Calculated properties

Task: estimate the transition-state theory on ωB97M-V//r2SCAN+rVV10 result for the reaction O-H* + Ru(tmm)(CO)3 → O-Ru(CO)3(tmm·H)* (Ru(tmm)(CO)3 = tricarbonyl(trimethylenemethane)ruthenium) at a full inhibitor layer of bis(dimethylamino)dimethylsilane (bound by SiMe2(NMe2)2 + H* → SiC4H12N* + C2H7N; 2.0 per nm²) on β-Si3N4(0001) with 6.0 OH and 6.0 NH per nm² (1.50 nm² cell, gas at 10 Pa) (remark: not checked against measurements; a structure isn't fully relaxed; from a constrained structure, not a true saddle; the slab has a lower form; with estimated vibrations).
Answer: log10 of the rate constant of the reaction from the adsorbed state in s⁻¹ (250 °C) -25.0

Q: What does transition-state theory on optB88-vdW//r2SCAN+rVV10 give for the reaction [C2H3O2]* + Hf(OiPr)4 → OiPr* + [C2H3O2]Hf(OiPr)3 (Hf(OiPr)4 = tetraisopropoxohafnium) at a full inhibitor layer of acetic acid (bound by AcOH + OH* → C2H3O2* + H2O; 3.4 per nm²), less one molecule per cell, on a-SiO2 with an OH site density of 4.1 sites/nm² (at a gas pressure of 10 Pa, in a 1.45 nm² simulation cell) (remark: not checked against measurements; an unconfirmed saddle; one patch of a glass that a learned potential made; the slab has a lower form; with estimated vibrations)?
A: The log10 of the rate constant of the reaction from the adsorbed state in s⁻¹ (250 °C) is 4.0.

Task: estimate the transition-state theory on rev-vdW-DF2//r2SCAN+rVV10 result for the reaction C3H9Si* + H2O → C3H10OSi + H* at a full inhibitor layer of hexamethyldisilazane (bound by SiMe3(NHSiMe3) + H* → SiC3H9* + SiC3H11N; 2.5 per nm²) on a-HfO2 with an OH site density of 6.7 sites/nm² (at a gas pressure of 10 Pa, in a 1.19 nm² simulation cell) (remark: r2SCAN+rVV10 missed its lab check on layers' densities and losses; one patch of a glass that a learned potential made; with estimated vibrations).
Answer: log10 of the rate constant of the reaction from the adsorbed state in s⁻¹ (250 °C) -6.7

Q: What does transition-state theory on optB88-vdW//r2SCAN+rVV10 give for the reaction SiMe3(NMe2) → SiMe3* + NMe2* (SiMe3(NMe2) = (dimethylamino)trimethylsilane) on W(110), with half a layer of O in threefold hollows (2×1) (1.13 nm² cell, gas at 10 Pa) (remark: r2SCAN+rVV10 missed its lab check on sticking probabilities; with estimated vibrations)?
A: The log10 of the rate constant of the reaction from the adsorbed state in s⁻¹ (250 °C) is 3.3.

Task: estimate the transition-state theory on ωB97M-V//r2SCAN+rVV10 result for the reaction O-H* + Mo(cht)(CO)3 → O-Mo(CO)3(cht·H)* (Mo(cht)(CO)3 = tricarbonyl(cycloheptatriene)molybdenum) on a-Al2O3 with an OH site density of 7.2 sites/nm² (at a gas pressure of 10 Pa, in a 1.11 nm² simulation cell) (remark: r2SCAN+rVV10 missed its lab check on sticking probabilities; a lower path may exist; one patch of a glass that a learned potential made; the slab has a lower form; with estimated vibrations).
Answer: log10 of the rate constant of the reaction from the adsorbed state in s⁻¹ (250 °C) -1.7